DFT results

According to ωB97M-V//ωB97X-D3(BJ), gaseous TeI (name: tellurium monoiodide) has a Te 5p contribution to the hole orbital after ionisation without geometry relaxation of 82 %, an I 5p contribution to the hole orbital after ionisation without geometry relaxation of 18 % and a root-mean-square orbital radius r_rms of the electron removed by vertical ionization of 1.9 Å. At the ωB97M-V//ωB97X-D3(BJ) level, gaseous TeEtF (name: ethylfluorotellurium) shows a Te 5p contribution to the hole orbital after ionisation without geometry relaxation of 90 %, a F 2p contribution to the hole orbital after ionisation without geometry relaxation of 6 % and a root-mean-square orbital radius r_rms of the electron removed by vertical ionization of 1.6 Å. According to ωB97M-V//ωB97X-D3(BJ), gaseous Te(CF3)2 (name: bis(trifluoromethyl)tellurium) has a Te 5p contribution to the hole orbital after ionisation without geometry relaxation of 93 % and a root-mean-square orbital radius r_rms of the electron removed by vertical ionization of 1.6 Å. According to ωB97M-V//ωB97X-D3(BJ), gaseous Te(OH)(OEt) (name: ethoxo(hydroxo)tellurium) has a Te 5p contribution to the hole orbital after ionisation without geometry relaxation of 88 %, an O 2p contribution to the hole orbital after ionisation without geometry relaxation of 8 % and a root-mean-square orbital radius r_rms of the electron removed by vertical ionization of 1.6 Å. At the ωB97M-V//ωB97X-D3(BJ) level, gaseous Te(SiH3)Cl (name: chloro(silyl)tellurium) shows a Te 5p contribution to the hole orbital after ionisation without geometry relaxation of 83 %, a Cl 3p contribution to the hole orbital after ionisation without geometry relaxation of 12 %, a H 1s contribution to the hole orbital after ionisation without geometry relaxation of 4 % and a root-mean-square orbital radius r_rms of the electron removed by vertical ionization of 1.8 Å. According to ωB97M-V//ωB97X-D3(BJ), gaseous TeMe(SiH3) (name: methyl(silyl)tellurium) has a Te 5p contribution to the hole orbital after ionisation without geometry relaxation of 92 %, a H 1s contribution to the hole orbital after ionisation without geometry relaxation of 7 % and a root-mean-square orbital radius r_rms of the electron removed by vertical ionization of 1.7 Å. At the ωB97M-V//ωB97X-D3(BJ) level, gaseous TeMeBr (name: bromo(methyl)tellurium) shows a Te 5p contribution to the hole orbital after ionisation without geometry relaxation of 84 %, a Br 4p contribution to the hole orbital after ionisation without geometry relaxation of 14 % and a root-mean-square orbital radius r_rms of the electron removed by vertical ionization of 1.8 Å. At the ωB97M-V//ωB97X-D3(BJ) level, gaseous TeOBr (name: bromooxotellurium) shows a Te 5p contribution to the hole orbital after ionisation without geometry relaxation of 58 %, an O 2p contribution to the hole orbital after ionisation without geometry relaxation of 30 %, a Br 4p contribution to the hole orbital after ionisation without geometry relaxation of 10 % and a root-mean-square orbital radius r_rms of the electron removed by vertical ionization of 1.8 Å. At the ωB97M-V//ωB97X-D3(BJ) level, gaseous Te(NHMe)2 (name: bis(methylamido)tellurium) shows a Te 5p contribution to the hole orbital after ionisation without geometry relaxation of 95 % and a root-mean-square orbital radius r_rms of the electron removed by vertical ionization of 1.6 Å. At the ωB97M-V//ωB97X-D3(BJ) level, gaseous TeH(CF3) (name: hydrido(trifluoromethyl)tellurium) shows a Te 5p contribution to the hole orbital after ionisation without geometry relaxation of 96 % and a root-mean-square orbital radius r_rms of the electron removed by vertical ionization of 1.6 Å. At the ωB97M-V//ωB97X-D3(BJ) level, gaseous TeMeCl (name: chloro(methyl)tellurium) shows a Te 5p contribution to the hole orbital after ionisation without geometry relaxation of 86 %, a Cl 3p contribution to the hole orbital after ionisation without geometry relaxation of 11 % and a root-mean-square orbital radius r_rms of the electron removed by vertical ionization of 1.7 Å. According to ωB97M-V//ωB97X-D3(BJ), gaseous Te(vinyl) (name: vinyltellurium) has a Te 5p contribution to the hole orbital after ionisation without geometry relaxation of 98 % and a root-mean-square orbital radius r_rms of the electron removed by vertical ionization of 1.6 Å.